First-principles data

crystal, symmetry, functional, remark, result
Ga3Hf4, P6/mmm, DFT-r2SCAN, -, unscreened intraband plasma energy 3.88 eV; lowest principal unscreened plasma frequency 2.98 eV; lowest plasmon frequency 16.40 eV; solar absorptance of an opaque sample 42 %; light transmittance τv of a 10 nm layer 18 %; width of the hyperbolic region 0.00 eV
ZnAg3Ba2Sb4, P-4m2, r2SCAN+rVV10, -, reflectivity at 450 nm 50 %; reflectivity at 550 nm 42 %; reflectivity at 633 nm 40 %; reflectivity at 650 nm 40 %
RhBiS2, P3m1, r2SCAN+rVV10, -, imaginary part of the dielectric constant due to interband transitions at 3 eV 15; imaginary part of the dielectric constant due to interband transitions at 5 eV 6.2
SnGaPd14, P4/mmm, DFT-r2SCAN, -, reflectivity at 450 nm 59 %; reflectivity at 550 nm 63 %; reflectivity at 633 nm 68 %; reflectivity at 650 nm 68 %
Pt2MgSc3, Pmc2_1, DFT-r2SCAN, -, unscreened intraband plasma energy 1.86 eV; lowest principal unscreened plasma frequency 1.77 eV; lowest plasmon frequency 11.86 eV; −Re(ε)/Im(ε) at a wavelength of 633 nm 0.18; solar absorptance of an opaque sample 46 %; light transmittance τv of a 10 nm layer 34 %
In3Ir2Zr3, P-62m, DFT-r2SCAN, -, Zr 4d electron count per atom (filled states) 3.0; occupied Zr 4d band centre relative to EF -2.70 eV; Ir 5d electron count per atom (filled states) 8.0; occupied Ir 5d band centre relative to EF -3.20 eV; In 5s electron count per atom (filled states) 1.1; occupied In 5s band centre relative to EF -6.20 eV
Al3Ag4Mg, C2/m, DFT-r2SCAN, -, imaginary part of the dielectric constant due to interband transitions at 0.5 eV 51; imaginary part of the dielectric constant due to interband transitions at 0.75 eV 42; imaginary part of the dielectric constant due to interband transitions at 1 eV 48; imaginary part of the dielectric constant due to interband transitions at 1.25 eV 40; imaginary part of the dielectric constant due to interband transitions at 1.5 eV 35; imaginary part of the dielectric constant due to interband transitions at 2 eV 30
HfPdAl2, P4/mmm, DFT-r2SCAN, -, imaginary part of the dielectric constant due to interband transitions at 0.5 eV 35; imaginary part of the dielectric constant due to interband transitions at 0.75 eV 32; imaginary part of the dielectric constant due to interband transitions at 1 eV 31; imaginary part of the dielectric constant due to interband transitions at 1.25 eV 30; imaginary part of the dielectric constant due to interband transitions at 1.5 eV 26; imaginary part of the dielectric constant due to interband transitions at 2 eV 17
Ba4YMo3O12, Immm, r2SCAN+U, -, net magnetization 0.00 μB per atom
SnPd5Ca, P4/mmm, DFT-r2SCAN, -, plasma energy 4.61 eV; root-mean-square Fermi velocity 7.19 ×10⁵ m/s; product of electrical resistivity ρ and carrier mean free path λ 17.3 ×10⁻¹⁶ Ω m²; min. plasma freq. 4.47 eV; plasma frequency along the direction where it is highest 4.87 eV; product of bulk resistivity and mean free path (ρ0λ) along the optimal axis 15.3 ×10⁻¹⁶ Ω m²
Zn2AuCu6, C2/m, DFT-r2SCAN, -, volume-normalised absorption cross-section of a small spherical particle in water over 400–700 nm 30 μm²/μm³; volume-normalised absorption cross-section of a small spherical particle in water over 700–1350 nm 0.63 μm²/μm³
TbSF, P4/nmm, DFT-r2SCAN, 4f levels left out, calculated minimum vertical gap between the valence and conduction bands 1.68 eV
LiMn2P2O8, P2_1, r2SCAN+U, -, net magnetization 0.00 μB per atom
Sn3Pd2RhY3, P-62m, DFT-r2SCAN, -, ε1 at 633 nm 8.8; imaginary permittivity ε″ at 633 nm 18
Cu4Ni3Mn, C2/m, DFT-r2SCAN, -, maximum sphere-projected spin moment 3.59 μB
MoCs3Br7, Cm, r2SCAN+U+rVV10 shifted to the HSE06 gap, -, refractive index n (λ → ∞) 1.98; high-frequency dielectric constant 3.93; 589 nm refractive index 1.74; Δn(λ → ∞) 0.175; 589 nm birefringence 0.106; direct absorption onset at α = 1 μm⁻¹ 1.39 eV
Al5Ni2Nb, I4/mmm, DFT-r2SCAN, -, nearest-neighbour Ni–Al distance 2.39 angstrom; nearest-neighbour Nb–Al distance 2.79 angstrom
KAg3Cl4, I-42m, DFT-HSE06, -, calculated minimum vertical gap between the valence and conduction bands 2.56 eV; calculated energy gap including spin-orbit interaction 2.24 eV
NiFeSi, Pnma, DFT-r2SCAN, -, mean Bader atomic volume of iron 10.9 Å3; mean Bader atomic volume of nickel 11.7 Å3; mean Bader atomic volume of silicon 11.5 Å3
MoP2O8, P-3m1, r2SCAN+rVV10, -, electron band mass 0.76 m₀
Sn2CaCl6, P2_1/c, r2SCAN+rVV10, -, convex hull distance ΔE_hull 22 meV per atom; cohesive energy per atom 3.62 eV/atom; ρ_calc 3.36 g/cm^3; formation energy E_f calculated with spin–orbit coupling (SOC) -1.720 eV/atom
In6RhCa2, P-3m1, DFT-r2SCAN, -, second-order elastic constant C11 84.1 GPa; second-order elastic constant C12 37.4 GPa; second-order elastic constant C13 51.5 GPa; second-order elastic constant C33 66.4 GPa; second-order elastic constant C44 16.5 GPa; second-order elastic constant C14 -0.2 GPa
RuLaGeN, P4/nmm, DFT-r2SCAN, -, ε1 at 633 nm 10; imaginary permittivity ε″ at 633 nm 10
ZrAgZn2, Cmcm, DFT-r2SCAN, -, avg. Bader charge (Zr) 1.50 e; avg. Bader charge (Ag) -0.93 e; avg. Bader charge (Zn) -0.28 e
ZnLaAsN, P6_3mc, DFT-r2SCAN, -, lanthanum 5d density of states at the Fermi energy per eV per lanthanum atom 0.21; lanthanum 4f density of states at the Fermi energy per eV per lanthanum atom 0.12; zinc 3d density of states at the Fermi energy per eV per zinc atom 0.11; arsenic 4s density of states at the Fermi energy per eV per arsenic atom 0.008; arsenic 4p density of states at the Fermi energy per eV per arsenic atom 1.58; nitrogen 2p density of states at the Fermi energy per eV per nitrogen atom 1.16
PdRb2FrF5, P4/mbm, DFT-r2SCAN, -, mean Bader atomic volume of francium 38.8 Å3; mean Bader atomic volume of rubidium 24.3 Å3; mean Bader atomic volume of palladium 20.0 Å3; mean Bader atomic volume of fluorine 15.7 Å3
LiGe3SbTe5, R3m, r2SCAN + spin-orbit coupling, -, magnitude of the valence-band spin splitting 140 meV; CB spin splitting 5 meV; CB spin-splitting coefficient α 0.32 eV Å
Ag3Ba4, R-3m, DFT-r2SCAN, -, mean atomic volume 38.8 Å³ per atom
Rb2EuC2O6, R-3m, DFT-r2SCAN, -, formation enthalpy -2.11 eV/atom
FeB-type CuY, -, DFT-r2SCAN, -, ε1 at 633 nm -8.1; imaginary permittivity ε″ at 633 nm 14
Co4Ba2Ge3As, Amm2, DFT-r2SCAN, -, "resistivity × MFP, worst axis 116 ×10⁻¹⁶ Ω m²"
K4P2Se6·4H2O, Cmce, DFT-HSE06, -, calculated electronic band gap 2.99 eV